{"compound": "Pb3SnF4Br4", "space_group": "Cm", "method": "HSE", "remark": "doubtful: it includes the strain energy of another functional's geometry", "energy of mixing from SnFBr and PbFBr in the P21/m structure [meV/atom]": -0.941}